With r²SCAN on HSE06 geometries, we obtain for the zirconium-zirconium pair (Zr_Hf–Zr_Hf) in polar orthorhombic HfO₂ (space group Pca2₁, no. 29) (charge -1, spin 1/2, about C1 symmetry, nucleus: O with 2 Hf at 2.11 to 2.12 Å and 2 Zr at 2.20 to 2.26 Å, 2.2 Å from the atom with the most spin) (remark: the electron may be partly the host's own) a ¹⁷O quadrupole coupling constant of 1.23 MHz and an atomic spin population (Voronoi partitioning) of 0.075 electrons.